Computed values

Formula & Space group & Case & Method & Remark & Result \\
\hline
ZnInGaO$_{4}$ & R3m & Zn-site vanadium, ordered cell, q = +1, 2 unpaired spins, no phonon-electron scattering, isotropic average & r2SCAN + T-matrix and Boltzmann transport & this method missed its lab check on dopants that give free carriers; the defect's scattering is probably a little low; leaves out scattering by the defect's spin or reorientation; the real, disordered material conducts heat much less well & lattice thermal conductivity at 300 K (1e17 defects/cm³) 24.0 W/(m K); lattice thermal conductivity at 300 K (1e18 defects/cm³) 24.0 W/(m K); lattice thermal conductivity at 300 K (1e19 defects/cm³) 23.8 W/(m K); lattice thermal conductivity at 300 K (1e20 defects/cm³) 22.8 W/(m K); lattice thermal conductivity at 300 K (1e21 defects/cm³) 17.9 W/(m K) \\
α-Ga2O3 & R-3c & interstitial Al, charge +3, no free-carrier scattering, averaged over directions & HSE06 (partly with r2SCAN force constants) + T-matrix and Boltzmann transport & the same calculation in r2SCAN missed its lab check on dopants that give free carriers; the defect's scattering is probably a little low & lattice thermal conductivity at 300 K (1e17 defects/cm³) 14.7 W/(m K); lattice thermal conductivity at 300 K (1e18 defects/cm³) 14.6 W/(m K); lattice thermal conductivity at 300 K (1e19 defects/cm³) 14.0 W/(m K); lattice thermal conductivity at 300 K (1e20 defects/cm³) 11.0 W/(m K); lattice thermal conductivity at 300 K (1e21 defects/cm³) 5.80 W/(m K) \\
diamond-cubic Ge & - & substitutional Te atom (Te$_{Ge}$), charge state +1, 1 unpaired electron, free-carrier scattering neglected & r2SCAN + T-matrix and Boltzmann transport & this method missed its lab check on dopants that give free carriers; leaves out scattering by the defect's spin or reorientation; sensitive to a small gap between the defect's levels & lattice thermal conductivity at 300 K (1e17 defects/cm³) 60.3 W/(m K); lattice thermal conductivity at 300 K (1e18 defects/cm³) 59.7 W/(m K); lattice thermal conductivity at 300 K (1e19 defects/cm³) 55.0 W/(m K); lattice thermal conductivity at 300 K (1e20 defects/cm³) 37.8 W/(m K); lattice thermal conductivity at 300 K (1e21 defects/cm³) 15.9 W/(m K) \\
alpha-Al2O3 & R-3c & Bi on Al's site, charge +2, no free-carrier scattering, 1e20 defects/cm³, averaged over directions & r2SCAN + T-matrix and Boltzmann transport & this method missed its lab check on dopants that give free carriers; may not be converged in the phonon mesh & lattice thermal conductivity at 300 K (with only the defect's mass change) 27.4 W/(m K) \\
cubic BAs & F-43m & Cl on As's site, charge +2, no free-carrier scattering, 1e20 defects/cm³ & r2SCAN + T-matrix and Boltzmann transport & this method missed its lab check on dopants that give free carriers; rough, as an atom is too loosely held to be harmonic & lattice thermal conductivity at 300 K (free paths limited by boundaries to 20 nm) 17.9 W/(m K); lattice thermal conductivity at 300 K (free paths limited by boundaries to 100 nm) 42.7 W/(m K); lattice thermal conductivity at 300 K (free paths limited by boundaries to 1000 nm) 66.2 W/(m K) \\
wurtzite GaN & - & N-site Si (Si$_{N}$), charge state 0, 1 unpaired electron, isotropic average & r2SCAN + T-matrix and Boltzmann transport & this method missed its lab check; leaves out scattering by the defect's spin or reorientation; the change in the bonds probably reaches beyond the atoms calculated; rough, as it's largely extrapolated to long waves & lattice thermal conductivity at 300 K (1e21 defects/cm³) 22.3 W/(m K) \\
periclase (MgO) & - & As interstitial defect (As$_{i}$), -1 charge state, 1 × 10²⁰ defects per cm³, excluding phonon scattering by free carriers & r2SCAN + T-matrix and Boltzmann transport & this method missed its lab check on dopants that give free carriers; the defect's scattering is probably a little low & lattice thermal conductivity at 300 K (with only the defect's force-constant change, as if it had no mass) 28.7 W/(m K) \\
C & Fd-3m & Mg on C's site, neutral, 2 unpaired electrons, 1e20 defects/cm³ & HSE06 (partly with r2SCAN force constants) + T-matrix and Boltzmann transport & the same calculation in r2SCAN missed its lab check; leaves out scattering by the defect's spin or reorientation; rough, as its spin state depends on the k-points; rough, as a distortion around the defect is nearly unstable & lattice thermal conductivity at 300 K (free paths limited by boundaries to 20 nm) 56.3 W/(m K); lattice thermal conductivity at 300 K (free paths limited by boundaries to 100 nm) 128 W/(m K); lattice thermal conductivity at 300 K (free paths limited by boundaries to 1000 nm) 200 W/(m K) \\
bixbyite In$_{2}$O$_{3}$ & - & In-site Na (Na$_{In}$), In(C2) site, q = -2, without phonon-carrier scattering, n$_{def}$ = 1e20 cm⁻³ & r2SCAN + T-matrix and Boltzmann transport & this method missed its lab check on dopants that give free carriers; the defect's scattering is probably a little low; the change in the bonds probably reaches beyond the atoms calculated & lattice thermal conductivity at 300 K (free paths limited by boundaries to 20 nm) 3.52 W/(m K); lattice thermal conductivity at 300 K (free paths limited by boundaries to 100 nm) 5.82 W/(m K); lattice thermal conductivity at 300 K (free paths limited by boundaries to 1000 nm) 9.75 W/(m K) \\
3C-SiC & F-43m & S on C's site, charge +1, 1 unpaired electron, no free-carrier scattering, 1e20 defects/cm³ & r2SCAN + T-matrix and Boltzmann transport & this method missed its lab check on dopants that give free carriers; the defect's scattering is probably a little low; leaves out scattering by the defect's spin or reorientation; may not be converged in the phonon mesh; sensitive to a small gap between the defect's levels & lattice thermal conductivity at 300 K (with only the defect's force-constant change) 344 W/(m K) \\
zinc-blende GeSi & F$\bar{4}$3m & Ge-site Co (Co$_{Ge}$), ordered model, charge q = 0, spin moment 1 μ$_{B}$ per defect, n$_{def}$ = 1×10²⁰ cm⁻³ & HSE06 (partly with r2SCAN force constants) + T-matrix and Boltzmann transport & the same calculation in r2SCAN missed its lab check; leaves out scattering by the defect's spin or reorientation; rough, as its electronic state depends on the k-points; the real, disordered material conducts heat much less well & lattice thermal conductivity at 300 K (free paths limited by boundaries to 20 nm) 7.73 W/(m K); lattice thermal conductivity at 300 K (free paths limited by boundaries to 100 nm) 14.8 W/(m K); lattice thermal conductivity at 300 K (free paths limited by boundaries to 1000 nm) 22.0 W/(m K) \\
wurtzite AlN & P63mc & Cr on Al's site, charge -1, 4 unpaired electrons, no free-carrier scattering, 1e20 defects/cm³, averaged over directions & PBEsol (partly with r2SCAN force constants) + T-matrix and Boltzmann transport & the same calculation in r2SCAN missed its lab check on dopants that give free carriers; the defect's scattering is probably a little low; leaves out scattering by the defect's spin or reorientation; sensitive to a small gap between the defect's levels & lattice thermal conductivity at 300 K (free paths limited by boundaries to 20 nm) 27.5 W/(m K); lattice thermal conductivity at 300 K (free paths limited by boundaries to 100 nm) 54.8 W/(m K); lattice thermal conductivity at 300 K (free paths limited by boundaries to 1000 nm) 81.3 W/(m K) \\
wurtzite ZnO & P6$_{3}$mc & O-site N (N$_{O}$), defect conc. 1E20/cm3, q = +1, 2 unpaired e⁻, directional avg., excl. free-carrier scattering & HSE06 (partly with r2SCAN force constants) + T-matrix and Boltzmann transport & the same calculation in r2SCAN missed its lab check on dopants that give free carriers; leaves out scattering by the defect's spin or reorientation; from a small supercell, whose images affect the defect strongly & lattice thermal conductivity at 300 K (with only the defect's mass change) 54.1 W/(m K) \\
wurtzite InN & P63mc & Mo on In's site, charge +3, no free-carrier scattering, 1e20 defects/cm³, averaged over directions & r2SCAN + T-matrix and Boltzmann transport & this method missed its lab check on dopants that give free carriers; the change in the bonds probably reaches beyond the atoms calculated & lattice thermal conductivity at 300 K (with only the defect's mass change) 109 W/(m K) \\
sphalerite ZnTe & - & zinc vacancies, q = -2, without phonon-carrier scattering & r2SCAN + T-matrix and Boltzmann transport & this method missed its lab check on dopants that give free carriers; the defect's scattering is probably a little low; a lower structure may have been missed; this charge state may not be the stable one & lattice thermal conductivity at 300 K (1e17 defects/cm³) 18.1 W/(m K); lattice thermal conductivity at 300 K (1e18 defects/cm³) 17.9 W/(m K); lattice thermal conductivity at 300 K (1e19 defects/cm³) 16.3 W/(m K); lattice thermal conductivity at 300 K (1e20 defects/cm³) 10.2 W/(m K); lattice thermal conductivity at 300 K (1e21 defects/cm³) 3.61 W/(m K) \\
cubic BN & - & Ti interstitial defect (Ti$_{i}$), zero net charge & HSE06 (partly with r2SCAN force constants) + T-matrix and Boltzmann transport & the same calculation in r2SCAN missed its lab check; from a small supercell, whose images affect the defect strongly & lattice thermal conductivity at 300 K (1e17 defects/cm³) 900 W/(m K); lattice thermal conductivity at 300 K (1e18 defects/cm³) 863 W/(m K); lattice thermal conductivity at 300 K (1e19 defects/cm³) 656 W/(m K); lattice thermal conductivity at 300 K (1e20 defects/cm³) 294 W/(m K); lattice thermal conductivity at 300 K (1e21 defects/cm³) 98.6 W/(m K) \\
zinc-blende InP & F$\bar{4}$3m & Au interstitial defect (Au$_{i}$), +1 charge state, 1 × 10²⁰ defects per cm³, excluding phonon scattering by free carriers & PBEsol (partly with r2SCAN force constants) + T-matrix and Boltzmann transport & the same calculation in r2SCAN missed its lab check on dopants that give free carriers; the defect's scattering is probably a little low; rough, as an atom is too loosely held to be harmonic & lattice thermal conductivity at 300 K (with only the defect's force-constant change, as if it had no mass) 17.9 W/(m K) \\
zinc-blende GaAs & - & P interstitial defect (P$_{i}$), q = -1, without phonon-carrier scattering & r2SCAN + T-matrix and Boltzmann transport & this method missed its lab check on dopants that give free carriers; the defect's scattering is probably a little low & lattice thermal conductivity at 300 K (1e17 defects/cm³) 42.4 W/(m K); lattice thermal conductivity at 300 K (1e18 defects/cm³) 41.4 W/(m K); lattice thermal conductivity at 300 K (1e19 defects/cm³) 34.6 W/(m K); lattice thermal conductivity at 300 K (1e20 defects/cm³) 18.6 W/(m K); lattice thermal conductivity at 300 K (1e21 defects/cm³) 6.52 W/(m K) \\